monoclinic Y2ScC (No. 15) by DFT (r2SCAN) -> average distance between Y and its 2 nearest neighbours 2.478 Å, average distance between Sc and its 2 nearest neighbours 2.300 Å
Mg3Y3LuCo2 (Pm) by DFT (r2SCAN) -> average distance between Y and its 2 nearest neighbours 2.782 Å, average distance between Lu and its 2 nearest neighbours 2.627 Å